DFT results

Crystal; Symmetry; System; Theory; Result
tetragonal Na2ClF; P4/mmm, No. 123; (110) slab, 13.3 Å thick; DFT-PBE; "average distance from each atom to its closest neighbor 2.503 Å; vertical distance between the film's topmost and bottommost nuclei 11.15 Å; shortest interatomic distance d_min 2.278 Å"
rhombohedral LaNi2Si (lanthanum nickel silicide); R-3m, No. 166; (11-20) slab, 8.0 Å thick; DFT-PBEsol; "average distance from each atom to its closest neighbor 2.447 Å; vertical distance between the film's topmost and bottommost nuclei 6.121 Å; shortest interatomic distance d_min 2.286 Å"
orthorhombic NiFe intermetallic; Cmmm, No. 65; (010) slab, 16.1 Å thick; DFT-PBE; "average distance from each atom to its closest neighbor 2.492 Å; vertical distance between the film's topmost and bottommost nuclei 14.26 Å; shortest interatomic distance d_min 2.464 Å"
TiGeCSi; P3m1; (11-20) surface, 5.4 Å film; DFT-PBEsol; "average distance from each atom to its closest neighbor 2.010 Å; vertical distance between the film's topmost and bottommost nuclei 4.636 Å; shortest interatomic distance d_min 1.810 Å"
hexagonal SrRbCO3F; P-6m2, No. 187; (11-20) slab, 10.5 Å thick; DFT-r2SCAN; "average distance from each atom to its closest neighbor 1.844 Å; vertical distance between the film's topmost and bottommost nuclei 9.998 Å; shortest interatomic distance d_min 1.263 Å"
trigonal InGaS2 (indium gallium sulfide); P3m1, No. 156; two-dimensional (2D) nanosheet, number of layers: 2; PBE+D3(BJ); "average distance from each atom to its closest neighbor 2.447 Å; vertical distance between the top and bottom atoms 12.86 Å; mean interlayer distance 7.920 Å"
TaNb2; Fmmm; (001) surface, 21.1 Å film; DFT-PBE; "average distance from each atom to its closest neighbor 2.825 Å; vertical distance between the film's topmost and bottommost nuclei 18.51 Å; shortest interatomic distance d_min 2.780 Å"
orthorhombic WTa2CN2; Amm2, No. 38; (010) slab, 4.4 Å thick; DFT-PBEsol; "average distance from each atom to its closest neighbor 2.096 Å; vertical distance between the film's topmost and bottommost nuclei 2.813 Å; shortest interatomic distance d_min 2.048 Å"
orthorhombic BaSrF4 (barium strontium fluoride); Pmn21, No. 31; (100) slab, 4.0 Å thick; DFT-PBE; "average distance from each atom to its closest neighbor 2.437 Å; vertical distance between the film's topmost and bottommost nuclei 2.614 Å; shortest interatomic distance d_min 2.393 Å"
white tin (Sn); -; (100) slab, 11.9 Å thick; DFT-PBE; "average distance from each atom to its closest neighbor 3.008 Å; vertical distance between the film's topmost and bottommost nuclei 8.958 Å; shortest interatomic distance d_min 3.008 Å"
tetragonal CaMnZn2 intermetallic; P4/nmm, No. 129; (100) slab, 6.1 Å thick; DFT-PBEsol; "average distance from each atom to its closest neighbor 2.612 Å; vertical distance between the film's topmost and bottommost nuclei 4.793 Å; shortest interatomic distance d_min 2.404 Å"
rhombohedral CsRbF2 (cesium rubidium fluoride); R-3m, No. 166; (11-20) slab, 6.3 Å thick; DFT-PBE; "average distance from each atom to its closest neighbor 2.861 Å; vertical distance between the film's topmost and bottommost nuclei 4.233 Å; shortest interatomic distance d_min 2.820 Å"
tetragonal SnPbS2 (tin lead sulfide); P4/mmm, No. 123; (110) slab, 8.7 Å thick; DFT-PBEsol; "average distance from each atom to its closest neighbor 2.801 Å; vertical distance between the film's topmost and bottommost nuclei 5.690 Å; shortest interatomic distance d_min 2.752 Å"
Ni; Fm-3m; (111) surface, 8.1 Å film; DFT-PBE; "average distance from each atom to its closest neighbor 2.467 Å; vertical distance between the film's topmost and bottommost nuclei 6.036 Å; shortest interatomic distance d_min 2.467 Å"
orthorhombic Pt2GeSi; Pmc21, No. 26; (010) slab, 18.2 Å thick; DFT-PBE; "average distance from each atom to its closest neighbor 2.430 Å; vertical distance between the film's topmost and bottommost nuclei 16.80 Å; shortest interatomic distance d_min 2.343 Å"
BaCd2Sb2; P-3m1; (10-11) surface, 7.3 Å film; DFT-PBEsol; "average distance from each atom to its closest neighbor 2.910 Å; vertical distance between the film's topmost and bottommost nuclei 4.462 Å; shortest interatomic distance d_min 2.754 Å"
ZnS (zinc sulfide); -; slab model of the (10-10) surface, approximately 10 Å thick, with Se on the outermost S sites; DFT-PBEsol; "average distance from each atom to its closest neighbor 2.309 Å; vertical distance between the top and bottom atoms 8.432 Å; nearest-neighbor distance between a substituted site and the rest of the film 2.313 Å"
antifluorite SnMg2; Fm-3m, No. 225; (111) slab, 3.9 Å thick; DFT-PBEsol; "average distance from each atom to its closest neighbor 2.860 Å; vertical distance between the film's topmost and bottommost nuclei 1.554 Å; shortest interatomic distance d_min 2.860 Å"
Si2GeP3; -; sheet; DFT-PBE; "average distance from each atom to its closest neighbor 2.295 Å; vertical distance between the top and bottom atoms 4.900 Å; lattice constant a 3.567 Å; cell length b 20.76 Å; average bond length from Ge to its 4 closest atoms 2.370 Å; average bond length from Si to its 4 closest atoms 2.315 Å"
YTaO4; P21; (100) surface, 5.2 Å film; DFT-PBE; "average distance from each atom to its closest neighbor 1.980 Å; vertical distance between the film's topmost and bottommost nuclei 4.374 Å; shortest interatomic distance d_min 1.846 Å"
sinoite (Si2N2O); -; (110) slab, 9.4 Å thick; DFT-PBE; "average distance from each atom to its closest neighbor 1.661 Å; vertical distance between the film's topmost and bottommost nuclei 7.875 Å; shortest interatomic distance d_min 1.613 Å"
monoclinic NbAs2 (niobium arsenide); C2/m, No. 12; (100) slab, 4.0 Å thick; DFT (LDA); "average distance from each atom to its closest neighbor 2.523 Å; vertical distance between the film's topmost and bottommost nuclei 3.246 Å; shortest interatomic distance d_min 2.494 Å"
Al2Cd intermetallic; -; slab model of the (100) surface, approx. thickness: 9 Å, orientation: {110} (parent cubic basis), substitution: Ge for outermost Cd; DFT-PBE; "average distance from each atom to its closest neighbor 2.766 Å; vertical distance between the top and bottom atoms 6.978 Å; nearest-neighbor distance between a substituted site and the rest of the film 2.733 Å"
trigonal InAl2As3 (indium aluminum arsenide); P3m1, No. 156; (11-20) slab, 4.1 Å thick; DFT-PBEsol; "average distance from each atom to its closest neighbor 2.439 Å; vertical distance between the film's topmost and bottommost nuclei 2.847 Å; shortest interatomic distance d_min 2.401 Å"